Calculated properties

Q: What does r2SCAN give for CdPo (P42/mnm)?
A: The formation energy from the elements is -0.32 eV/atom.

Task: estimate the r2SCANh result for Ir₂Pt₇B (R3m).
Answer: theoretical energy band gap 0.00 eV

Task: estimate the r2SCAN result for CdSe (Fm-3m).
Answer: formation energy from the elements -0.66 eV/atom
Experimentally, CdSe (hexagonal, P63mc) has a formation enthalpy of -144.8 kJ/mol (298 K).

Q: What does HSE06 give for Mg₂ScTaO₆ (R32)?
A: The theoretical energy band gap is 5.26 eV.

Q: What does r2SCAN+rVV10 give for CsRh2Ge2 (I4/mmm)?
A: The formation energy from the elements is -0.45 eV/atom.

Task: estimate the r2SCAN result for CaNi₂P₄ (I4/mmm).
Answer: maximum zone-center phonon frequency without the nonanalytic correction 518 cm⁻¹, wavenumber of the softest optical phonon 82 cm⁻¹ and in-phase vibration frequency of Ca and its periodic replicas 135 cm⁻¹

Q: What does r2SCAN give for RbSbTe₂ (Fd3̄m)?
A: The ion-clamped dielectric constant is 11.81.

Task: estimate the r2SCAN+rVV10 result for Ti₂O₃(C₂O₄) (P1̄).
Answer: wavenumber of the softest optical phonon 131 cm⁻¹, maximum phonon frequency ω_max at Γ (with NAC) 1683 cm⁻¹, combined spectral width of the hyperbolic regions 860 cm⁻¹ and lowest polar phonon frequency 131 cm⁻¹